We ran r2SCAN+rVV10 on the neutral Cd vacancy in orthorhombic Cu2CdSnTe2Se2 [#42] (Cd-rich) and found that its formation energy is 1.56 eV. When orthorhombic MgB [#63] is calculated with r²SCAN, the computed band gap is 0.00 eV.